Formula  Symmetry  Case  Functional  Remark  Result
Pt2CuZn  R-3m  (11-20) surface, 5.5 Å film  DFT-r2SCAN  -  mean distance to the nearest neighbour 2.542 Å; distance between the film's outermost nuclei 4.351 Å; shortest distance between two atoms 2.504 Å
Cd2CuP2O8  P-1  (001) surface, 6.5 Å film  DFT-HSE06  -  mean distance to the nearest neighbour 1.658 Å; distance between the film's outermost nuclei 4.622 Å; shortest distance between two atoms 1.517 Å
Cu₃Sc₃SiGe₂(10-10) slab  P-62m, #189  thickness t = 5.6 Å  DFT-r2SCAN  -  mean distance to the nearest neighbour 2.552 Å; distance between the film's outermost nuclei 4.548 Å; shortest distance between two atoms 2.449 Å
AuNb₂(100) slab  P4/nmm, #129  thickness t = 5.0 Å  DFT-r2SCAN  -  mean distance to the nearest neighbour 2.688 Å; distance between the film's outermost nuclei 3.601 Å; shortest distance between two atoms 2.506 Å
Ir₃VTi₄(100) slab  I4/mmm, #139  thickness t = 6.5 Å  DFT-r2SCAN  -  mean distance to the nearest neighbour 2.601 Å; distance between the film's outermost nuclei 4.637 Å; shortest distance between two atoms 2.519 Å
FeNbGe(001) slab  Pnma, #62  thickness t = 10.5 Å  DFT-r2SCAN  -  mean distance to the nearest neighbour 2.538 Å; distance between the film's outermost nuclei 10.05 Å; shortest distance between two atoms 2.461 Å
Ir₂Cr(001) slab  Cmcm, #63  thickness t = 8.5 Å  DFT-r2SCAN  -  mean distance to the nearest neighbour 2.543 Å; distance between the film's outermost nuclei 6.415 Å; shortest distance between two atoms 2.516 Å
Nb  -  film with its surfaces parallel to the (001) planes, roughly 14 Å in thickness, outermost Nb sites occupied by Mo  DFT-PBEsol  -  mean distance to the nearest neighbour 2.618 Å; height between the outermost atoms 11.25 Å; distance from a replaced site to the nearest atom of the rest of the film 2.527 Å
SnPb₂STe₂(11-20) slab  P-3m1, #164  thickness t = 6.6 Å  DFT-r2SCAN  -  mean distance to the nearest neighbour 2.969 Å; distance between the film's outermost nuclei 4.455 Å; shortest distance between two atoms 2.764 Å
ScGeTaO₆(100) slab  P4₂nm, #102  thickness t = 4.6 Å  DFT-HSE06  -  mean distance to the nearest neighbour 1.827 Å; distance between the film's outermost nuclei 4.476 Å; shortest distance between two atoms 1.742 Å
Nb₄SbSe₈(001) slab  F-43m, #216  thickness t = 15.8 Å  DFT-r2SCAN  -  mean distance to the nearest neighbour 2.581 Å; distance between the film's outermost nuclei 13.96 Å; shortest distance between two atoms 2.462 Å
Zn₄Rh₂Y(100) slab  P4₂/mnm, #136  thickness t = 14.7 Å  DFT-r2SCAN  -  mean distance to the nearest neighbour 2.570 Å; distance between the film's outermost nuclei 14.22 Å; shortest distance between two atoms 2.423 Å
HgSnS₂(001) slab  P-1, #2  thickness t = 9.2 Å  DFT-r2SCAN  -  mean distance to the nearest neighbour 2.815 Å; distance between the film's outermost nuclei 8.846 Å; shortest distance between two atoms 2.483 Å
Pt₂PuSi₂(100) slab  P4/nmm, #129  thickness t = 4.2 Å  DFT-PBEsol  not the ground state  mean distance to the nearest neighbour 2.503 Å; distance between the film's outermost nuclei 2.454 Å; shortest distance between two atoms 2.370 Å
BiGaO3  Pcca  (001) surface, 14.9 Å film  DFT-HSE06  -  mean distance to the nearest neighbour 1.896 Å; distance between the film's outermost nuclei 12.73 Å; shortest distance between two atoms 1.736 Å
Mo3Ru5  P-6m2  (11-20) surface, 5.5 Å film  DFT-r2SCAN  -  mean distance to the nearest neighbour 2.545 Å; distance between the film's outermost nuclei 3.923 Å; shortest distance between two atoms 2.500 Å
GeSiN₂O(010) slab  Cc, #9  thickness t = 11.3 Å  DFT-HSE06  -  mean distance to the nearest neighbour 1.677 Å; distance between the film's outermost nuclei 9.983 Å; shortest distance between two atoms 1.603 Å
EuF3  Pnma  (100) surface, 9.9 Å film  DFT-PBEsol  -  mean distance to the nearest neighbour 2.242 Å; distance between the film's outermost nuclei 9.071 Å; shortest distance between two atoms 2.186 Å
MoWTaSi₆(110) slab  I4mm, #107  thickness t = 4.5 Å  DFT-r2SCAN  -  mean distance to the nearest neighbour 2.526 Å; distance between the film's outermost nuclei 2.592 Å; shortest distance between two atoms 2.485 Å
NiPtRhW(100) slab  I-4m2, #119  thickness t = 9.5 Å  DFT-r2SCAN  -  mean distance to the nearest neighbour 2.572 Å; distance between the film's outermost nuclei 7.724 Å; shortest distance between two atoms 2.530 Å
WTi₂Ge₂(100) slab  P4/mbm, #127  thickness t = 13.2 Å  DFT-r2SCAN  -  mean distance to the nearest neighbour 2.560 Å; distance between the film's outermost nuclei 12.24 Å; shortest distance between two atoms 2.485 Å
TaPt2  -  (001) film, about 8 Å thick ({11-20} on the underlying hexagonal axes), with V for the outermost Ta  DFT-PBEsol  -  mean distance to the nearest neighbour 2.541 Å; height between the outermost atoms 6.966 Å; distance from a replaced site to the nearest atom of the rest of the film 2.469 Å
InCuPdTi(110) slab  F-43m, #216  thickness t = 8.9 Å  DFT-r2SCAN  -  mean distance to the nearest neighbour 2.641 Å; distance between the film's outermost nuclei 7.050 Å; shortest distance between two atoms 2.577 Å
SrLa2Ag  P4mm  (110) surface, 5.3 Å film  DFT-r2SCAN  -  mean distance to the nearest neighbour 3.142 Å; distance between the film's outermost nuclei 3.112 Å; shortest distance between two atoms 3.010 Å
NbTa₂(100) slab  I4/mmm, #139  thickness t = 6.6 Å  DFT-r2SCAN  -  mean distance to the nearest neighbour 2.771 Å; distance between the film's outermost nuclei 4.895 Å; shortest distance between two atoms 2.737 Å
Y5Au4Al  P4/mmm  (101) surface, 3.5 Å film  DFT-r2SCAN  -  mean distance to the nearest neighbour 2.798 Å; distance between the film's outermost nuclei 3.389 Å; shortest distance between two atoms 2.683 Å
CuAg₄La₅(101) slab  P4/mmm, #123  thickness t = 3.6 Å  DFT-r2SCAN  -  mean distance to the nearest neighbour 2.886 Å; distance between the film's outermost nuclei 2.342 Å; shortest distance between two atoms 2.740 Å
ZnAg₂Sc(001) slab  Cmcm, #63  thickness t = 4.6 Å  DFT-r2SCAN  -  mean distance to the nearest neighbour 2.737 Å; distance between the film's outermost nuclei 2.872 Å; shortest distance between two atoms 2.724 Å
MoSeTe  P6₃mc, #186  2D sheet, 4 monolayers  r2SCAN+D3(BJ)  -  mean distance to the nearest neighbour 2.598 Å; height between the outermost atoms 23.80 Å; mean spacing of the layers 6.782 Å
PtTe(101) slab  P4₂/mmc, #131  thickness t = 3.4 Å  DFT-r2SCAN  -  mean distance to the nearest neighbour 2.489 Å; distance between the film's outermost nuclei 1.212 Å; shortest distance between two atoms 2.457 Å
AlAg₇(100) slab  I4/mmm, #139  thickness t = 6.1 Å  DFT-r2SCAN  -  mean distance to the nearest neighbour 2.817 Å; distance between the film's outermost nuclei 4.179 Å; shortest distance between two atoms 2.770 Å
CoAuS₂(10-10) slab  R-3m, #166  thickness t = 3.8 Å  DFT-PBEsol  -  mean distance to the nearest neighbour 2.157 Å; distance between the film's outermost nuclei 4.161 Å; shortest distance between two atoms 2.056 Å